Simulation summary

Crystal  Symmetry  Case  Functional  Remark  Result
NbCo6Ti5  Cmmm  -  mBEEF  -  spin polarization near E$_{F}$ 57.66 %; largest on-site spin moment 1.461 Bohr magnetons
HgRhF$_{6}$ (mercury rhodium fluoride)  R$\bar{3}$, no. 148  -  DFT-LDA  doubtful: the smearing may have much effect on the result  spin polarization near E$_{F}$ -80.40 %; largest on-site spin moment 0.545 Bohr magnetons
BaMoF6  R-3  -  DFT (PBEsol)  -  spin polarization near E$_{F}$ 100 %; largest on-site spin moment 1.676 Bohr magnetons
V9O17  P-1  +0.75% biaxial strain in the (001) plane  DFT-LDA  -  spin polarization near E$_{F}$ 67.18 %